compound  system  theory  remark  nuclear quadrupole coupling constant C_Q of ¹⁷O [MHz]
amorphous InGaZnO4  O atom (bonded to 1 In, 1 Ga and 1 Zn; to 1 In, 1 Ga and 2 Zn without the defect; 3.82 Å from the defect) at interstitial H (charge +1; as a hydroxyl; nearest metals Zn at 2.3 Å, Zn at 2.5 Å, In at 2.5 Å, In at 2.6 Å and In at 2.8 Å)  LAK on r2SCAN geometries  such values missed their lab check; a learned potential made the glass  4.17